{"compound": "RbAu₃Ga₂", "space_group": "Pnma", "system": "r2SCAN-optimized geometry with lattice parameters b < c < a", "method": "r²SCAN with spin–orbit coupling", "specific Sharvin conductance, (111) plane [×10¹⁵ S/m²]": 0.257}